Calculated properties

- CaBe2N2 (calcium beryllium nitride) (#140), (100) facet, film thickness 11.1 Å: TASK conduction band minimum below the vacuum level 1.52 eV
- Rb2NaIrCl6 (rubidium sodium iridium chloride) (#164), (11-20) facet, film thickness 14.0 Å: HSEsol conduction band minimum below the vacuum level 3.00 eV
- AlP3 (aluminum phosphide), (10-11) film, roughly 10 Å in thickness, outermost Al sites occupied by In: LDA conduction band minimum below the vacuum level 4.24 eV
- (100)-oriented ordered Rb0.8K0.2F surface (#139), film thickness 3.9 Å: HSE06 conduction band minimum below the vacuum level 0.71 eV
- (11-20)-oriented InAlSbAs surface (#156), film thickness 8.6 Å: N12 conduction band minimum below the vacuum level 3.61 eV
- CsRb2LaF6 (C2/m), (010) surface, 14.0 Å film: r2SCAN+SOC conduction band minimum below the vacuum level 1.26 eV
- KLiCu2Br4 (potassium lithium copper bromide) (#23), (001) facet, film thickness 12.5 Å: HSE06 conduction band minimum below the vacuum level 2.68 eV
- (001)-oriented cobalt(II) tellurite surface (#62), film thickness 7.9 Å: HISS (remark: not the ground state) conduction band minimum below the vacuum level 2.67 eV
- ZrSn3S7Se (#6), sheet, 1 ML: rVV10 conduction band minimum below the vacuum level 6.03 eV
- NiTaO4 (nickel tantalum oxide) (#109), (110) facet, film thickness 4.6 Å: SOGGA conduction band minimum below the vacuum level 6.50 eV
- Ga6Se5S (#8), sheet, 1 ML: rVV10 (remark: doubtful) conduction band minimum below the vacuum level 4.34 eV
- Fr2NaInF6 (francium sodium indium fluoride) (#225), (110) facet, film thickness 6.4 Å: HISS conduction band minimum below the vacuum level 1.77 eV
- Na2CrF4 (sodium chromium fluoride) (#14), (010) facet, film thickness 14.0 Å: r²SCAN conduction band minimum below the vacuum level 0.99 eV
- NaTaN2 (sodium tantalum nitride) (#122), (110) facet, film thickness 11.3 Å: r2SCAN+D3(BJ)-ATM conduction band minimum below the vacuum level 2.65 eV
- CdHgZnSe3 (Cm), (010) surface, 6.3 Å film: r²SCAN conduction band minimum below the vacuum level 4.14 eV
- RhPoAt (#12), sheet, 2-layer: TASK conduction band minimum below the vacuum level 3.64 eV